First-principles data

## lanthanum yttrium aluminum sulfide (La3YAl4S12) (space group Pm)
r2SCAN results
⟨d⟩ from the Al site to its 6 NNs: 2.442 Å

## beryllium cadmium zinc sulfide (BeCdZn2S4) (space group R3m), under biaxial strain of -1.5% in the (0001) plane
DSH results
calculated direct gap Eg,dir: 3.280 eV

## NbAu3Se2Te2 (space group Cmm2)
HSE06 results
calculated direct gap Eg,dir: 1.928 eV

## tungsten molybdenum nitride (W5MoN6) (space group P-6m2)
PBEsol+DMFT results
long-time d-shell moment in the paramagnet (maximum over sites): 0.110 Bohr magnetons
max. instantaneous d moment: 1.715 Bohr magnetons
quasiparticle mass enhancement factor m*/mb: 1.032

## Cu3TaS3Te (space group R3m), +1.12% shear strain between [0001] and [1-100]
r2SCAN results
remark: without LO-TO splitting
highest optical phonon frequency at Γ: 417 1/cm

## Ag2InSn3 intermetallic (space group Fmm2)
r2SCAN results
atomic volume: 23.4 Å^3/atom

## Ac2O3 (space group P-3m1), at 4 GPa
HSE06 results
calculated direct gap Eg,dir: 5.309 eV

## Co2Ir2Ni intermetallic (space group Cm)
r2SCAN+rVV10 results
remark: doubtful: it includes the strain energy of another functional's geometry
ΔE_mix vs. I4/m Ir4Ni and I4/m Co4Ni: 31.54 meV/atom